Simulation summary

* AlN (aluminum nitride), B substituting for Al paired with Zr substituting for Al (B_Al–Zr_Al), q = 0, S = 1/2, approximately C1 symmetry: r²SCAN on HSE06 geometries total spin population on the Al atoms 0.18 electrons, total spin population on the B atoms 0.02 electrons, total spin population on the N atoms 0.25 electrons, total spin population on the Zr atoms 0.54 electrons
* alpha-Al2O3 (R-3c, #167), F substituting for O paired with Mg substituting for Al (F_O–Mg_Al), q = +1, S = 1/2, approximately C1 symmetry: r²SCAN on HSE06 geometries (remark: HSE06, which gave the structure, may spread the hole too far) total spin population on the Al atoms -0.02 electrons, total spin population on the F atoms 0.00 electrons, total spin population on the Mg atoms 0.00 electrons, total spin population on the O atoms 1.01 electrons